Simulation summary

- LiCu2Al (Fm-3m, cubic): linear response in PBEsol electron-phonon interaction constant λ 0.28
- CaGa2P2 (P63/mmc, hexagonal): r2SCAN, of the electrons alone, at long wavelengths Δn 0.068, optical index n 3.220
- Cu2AuPSe4 (Pmn21, orthorhombic): DFT (r2SCAN) average volume per atom 22 Å³/atom
- Hf3ZnC2 (P-3m1, trigonal): DFT-PBEsol electrical resistivity due to phonon scattering at 300 K along the least resistive direction 18.73 μΩ-cm, ratio of the largest to the smallest principal resistivity 1.78, phonon-limited electrical resistivity at 77 K from the Ziman formula 3.50 μΩ-cm, phonon-limited TCR at 300 K 0.39 % per K, Drude scattering time τ at 300 K 16.8 fs, PBEsol plasma energy 3.65 eV
- TlPb3Se3S (Pm-3m, cubic): DFT (r2SCAN) net magnetic moment μ 0.0 μB per atom
- matlockite (PbClF) (P4/nmm, tetragonal): DFT (r2SCAN) ion-clamped dielectric constant (r²SCAN) 4.26
- BaI3Br (P21, monoclinic): r2SCAN+rVV10 ρ 4.66 g/cm^3, cohesive energy 2.93 eV per atom
- La3ScO (Pm-3m): PBEsol, quasi-harmonic to first order PBEsol coefficient of linear thermal expansion (CLTE) at 300 K, averaged over the three axes 10.1 ×10⁻⁶ K⁻¹, PBEsol mean coefficient of linear thermal expansion (CLTE) between 300 and 1000 K 11.0 ×10⁻⁶ K⁻¹, mode-averaged Grüneisen parameter at 300 K calculated with the PBEsol functional 1.17, (∂P/∂T)_V at 300 K from PBEsol 1.83 MPa/K
- Li3Cu4S4 (P2/m, monoclinic): r2SCAN+rVV10 ρ 4.12 g/cm^3, E_hull (compound itself excluded from the hull) 28 meV per atom, cohesive energy 3.81 eV per atom, N(EF) 0.33 per eV per atom
- TaWTe2 (P-6, hexagonal): DFT (r2SCAN) planar-surface αs 62 %, localized surface plasmon resonance quality factor −ε1/ε2 at 633 nm 0.00, reflectivity at 633 nm 33 %, visible light transmission (VLT) at 10 nm film thickness 44 %
- NbPtSn (F-43m): DFT (r2SCAN) maximum local magnetic moment 0.72 μB, magnetisation μ0M 0.19 T, magnitude of the spin polarization at the Fermi level 93 %, min(E_non-FM) − EFM 49 meV per magnetic atom
- Li(H2Se)(SeH) (C2/m, monoclinic): r2SCAN+rVV10 CBM effective mass 0.47 mₑ
- Mn3ZnN antiperovskite: DFT (r2SCAN) net magnetic moment μ 0.0 μB per atom
- TlSiH2Cl (P21/m, monoclinic): hybrid DFT (HSE06) computed energy band gap 3.1 eV
- Cs2Cu2SnO4 (C2, monoclinic): DFT (r2SCAN) heat of formation -1.2 eV per atom
- BaZnH (Cmcm): r2SCAN+rVV10 net magnetic moment μ 0.0 μB per atom